Simulation summary

ωB97M-V//ωB97X-D3(BJ) predicts that the gas-phase oxidative addition Ru(cod)(CO)2 + CH3CH2I → Ru(C2H5)(cod)I(CO)2 (cod: 1,5-cyclooctadiene) (remark: this method missed its lab check on activation energies; backside and radical paths weren't searched) has an enthalpy of the singlet transition state relative to the separated reactants at 298 K of 60.9 kJ/mol.
r²SCAN ΔSCF predicts that Be on Ga's site next to In on Ga's site in β-Ga2O3 [C2/m] (charge -1, on the Ga site with 4 O at 1.84 to 1.87 Å and the Ga site with 6 O at 1.94 to 2.07 Å, atom: In with 6 O at 2.08 to 2.27 Å, part of the defect) (remark: such values missed their lab check, which had only other elements) has an In 3d binding energy minus that of indium substituting for gallium in charge state 0 of -0.36 eV, an initial-state In 3d binding-energy shift with respect to the In_Ga defect with charge 0 of -0.36 eV and a final-state component of the In 3d CLS (vs. In_Ga with q = 0) of 0.00 eV.